First-principles data

At the r2SCAN level, W7Co6(10-11) surface (R-3m) (12.2 Å thin film) shows a work function of 4.62 eV. According to WC, MnFe3PtNi3(110) surface (P4mm) (3.7 Å thin film) has a work function of 4.46 eV. At the HSE12 level, the (010) surface of Ta2Se3 (P21/m) (6.7 Å film) shows a work function of 4.78 eV. According to PBEsol, BaZn2Al(11-20) surface (R3m) (4.3 Å thin film) has a work function of 3.36 eV.